{"formula": "a-InGaZnO₄ obtained at a quenching rate of 3 K ps⁻¹", "case": "Ga atom (neighbours O at 1.86, 1.86 and 1.87 Å; H at 1.54 Å; nearest metal Zn at 2.85 Å; 1.54 Å from the defect) at an O vacancy holding one H (charge -1; as H on metal; the missing O was bonded to 2 Ga and 1 Zn; nearest metals Ga at 1.6 Å, Zn at 1.7 Å, Ga at 2.1 Å, Ga at 3.1 Å and Zn at 3.5 Å)", "xc": "HSE06 on r2SCAN geometries", "remark": "such values missed their lab check; a learned potential made the glass; it may ionize in a larger cell; metals trap two of the electrons, and in HSE06 such forms are almost never as stable as charge +1", "quadrupole coupling C_Q of ⁷¹Ga [MHz]": -22.7, "field-gradient asymmetry η": 0.54}